Computed values

an adlayer of atomic I on Al/Rh-terminated RhAl(110), 1.01 nm² cell | optB88-vdW//rev-vdW-DF2 (remark: not checked against measurements) | ΔE$_f$ per adsorbate at 1.0 nm^-2 vs. I2(g), mean: -1.97 eV | ΔE$_f$ per adsorbate at 2.0 nm^-2 vs. I2(g), mean: -1.97 eV | ΔE$_f$ per adsorbate at 3.0 nm^-2 vs. I2(g), mean: -1.99 eV | ΔE$_f$ per adsorbate at 4.0 nm^-2 vs. I2(g), mean: -2.02 eV | ΔE$_f$ per adsorbate at 4.9 nm^-2 vs. I2(g), mean: -1.83 eV | ΔE$_f$ per adsorbate at 5.9 nm^-2 vs. I2(g), mean: -1.71 eV
Ti at the Σ11 (113)[1$\bar{1}$0] symmetric tilt grain boundary of fcc Cu, substituting on the most open Cu site, one solute atom per 0.85 nm² | r²SCAN (remark: this method missed its lab check) | energy of the segregated solute minus that of the solute on a substitutional site in bulk Cu: -0.17 eV
amorphous SiO2 with 4.1 OH per nm², reaction [C4H9O3P]H* + Hf(MeCp)2Me(OMe) → [C4H9O3P]Hf(MeCp)2(OMe)* + CH4 (Hf(MeCp)2Me(OMe) = methoxo(methyl)bis(methylcyclopentadienyl)hafnium) at a full inhibitor layer of butylphosphonic acid (bound by BuPO3H2 + OH* → PC4H10O3* + H2O; 3.4 per nm²), less one molecule per cell,, 1.45 nm² cell | ωB97M-V//r²SCAN+rVV10 (remark: not checked against measurements; one patch of a glass that a learned potential made; the slab has a lower form) | energy change of reaction from isolated reactants to adsorbed products: -2.54 eV | ΔE$_r$ for non-interacting reactants going to non-interacting products: -2.26 eV
amorphous In-Ga-Zn oxide (In:Ga:Zn = 2:1:1), Zn atom (bonded to 4 O; 2.45 Å from the defect) at interstitial H (charge -1; as H on metal; nearest metals In at 1.7 Å, In at 2.1 Å, Zn at 2.5 Å, In at 3.2 Å and In at 3.4 Å) | r²SCAN (remark: such values missed their lab check; a learned potential made the glass; usually not the lowest form at this charge; includes a lasting rearrangement of the glass) | ⁶⁷Zn NMR quadrupolar coupling parameter C_Q: -15.5 MHz | EFG asymmetry parameter η: 0.74
self-adatom on Mo(110) precovered with 14.3 Si atoms nm⁻², 1.12 nm² cell | r²SCAN+rVV10//rev-vdW-DF2 (remark: the same calculation in rev-vdW-DF2 missed its lab check on clean surfaces; the surface itself rearranges) | formation energy against Mo(s): 0.04 eV | change in adsorption energy relative to the clean surface (positive = weaker binding): -1.14 eV
Al$_6$Re (Cmcm), $\mathrm{Vac_{Al}}$ center | RPBE + transition-state theory with r²SCAN vibrations (remark: the same calculation in r2SCAN missed its lab check on diffusion in compounds) | log10(D$_{defect}$,a / cm² s⁻¹) at 300 °C: -8.7
GaAs (F$\bar{4}$3m), periodically ordered alloy containing 1 C_Ga per 8 Ga lattice sites, neutral Ga7CAs8 cell of symmetry F-43m, in tension along [111], other stresses relaxed | GGA-PBEsol | true stress at 1% tensile strain: 1.15 GPa | true stress at 2.5% tensile strain: 2.80 GPa | true stress at 5% tensile strain: 5.21 GPa | true stress at 6.2% tensile strain: 6.04 GPa | true stress at 7.5% tensile strain: 6.62 GPa | true stress at 10% tensile strain: 7.33 GPa
bare W(110), surface W atom (bonded to 10 W, and to S of the adsorbate; 0.1 Å above the adsorbate-free surface's top heavy atom; one of 2 alike) beside intact adsorbed HexSH, coverage 0.88 per nm² | r²SCAN ΔSCF on r²SCAN+rVV10 geometries (remark: its lab check passed, but had no case like this; at best metastable, as a reacted form is lower) | E$_B$(W 4f7/2) (E$_F$ = 0, calibrated to one experimental line): 31.19 eV | tungsten 4f7/2 core-electron binding energy shift (ΔCEBE) from the same level in the substrate: -0.20 eV | W 4f7/2 CLS in the initial-state approximation, relative to the substrate peak: -0.05 eV | relaxation contribution to the W 4f7/2 chemical shift with respect to the substrate peak: -0.15 eV
rutile TiO2 with 2 La for Ti and 1 O vacancy in 8 formula units, lowest arrangement found, (110) film at 0% biaxial strain, space group P1, the ideal rutile cell's axes a ≤ b | r²SCAN+rVV10 (remark: not checked against measurements; the rutile cell is partly reconstructed; for one orientation of the dopants; undoped rutile TiO2 comes out much too soft; includes local shifts around the defects) | avg. Ti polar shift ∥ a: 0.028 Å | mean Ti polar displacement along the b axis: 0.021 Å | mean Ti polar displacement along the c axis: 0.056 Å | P$_{ionic}$ from formal oxidation states: 8.8 μC/cm2
Ni2NbSn (Fm-3m), r2SCAN structure | HSE06 + Boltzmann transport with a constant mean free path (remark: the same calculation in r2SCAN missed its lab check; the lattice has imaginary phonons at 295 K in one or more functionals) | ordinary Hall coefficient for ω$_{cτ}$ ≪ 1 at 295 K (R$_H$ < 0 for electrons): -2.42 ×10⁻¹⁰ m³/C
CH$_3$-terminated Si(111) (one CH$_3$ per surface Si atom), surface C atom (bonded to 3 H and Si; level with the surface's top heavy atom; one of 9 alike) | r²SCAN ΔSCF on r²SCAN+rVV10 geometries | carbon 1s ionisation energy referred to the vacuum level and calibrated against one measured line: 288.08 eV
Gd/Ta co-substituted Pca2₁ ZrO$_2$ (Gd on 6.25% of cation sites, Ta on 6.25% of cation sites), stress-free, one quasi-random Zr28Gd2Ta2O64 cell | HSE | mean strain-clamped static permittivity, electronic plus ionic: 25.6 | clamped static relative permittivity along a (long axis): 21.5 | ε$_{22}$(0), electronic plus ionic, at fixed strain: 28.0 | ε$_{33}$^S (static, polar axis c): 27.4